| compound | system | functional | remark | mean length of the bonds involved in the stretch [Å] |
|---|---|---|---|---|
| α-cristobalite SiO$_{2}$(101) with a single-silanol density of 4.9 nm⁻² | band of the Si-O stretch of OH bonded to Si (mixed with the rock of CH3 bonded to C; motion of the slab's own bonds; the higher in wavenumber of 2 such; 2 modes per cell) at the reacting site after the step O-SiMe3* + ZnEt2 → O-ZnEt* + SiMe3Et (earlier: SiMe3(NMe2) binds at O-H and loses NMe2 as HNMe2), cell area 1.6 nm² | GGA-PBEsol | the product may have lower forms | 1.636 |
| β-Si$_{3}$N$_{4}$(0001) with NH$_{2}$ and NH coverages of 6.0 and 6.0 nm⁻² | band of the N-H stretch of hydrogen-bonded NH bonded to two Si (one mode per cell) at the reacting site after the step N-H* + SiPh(OMe)3 → N-SiPh(OMe)2* + MeOH, cell area 1.5 nm² | GGA-PBEsol | the product may have lower forms | 1.048 |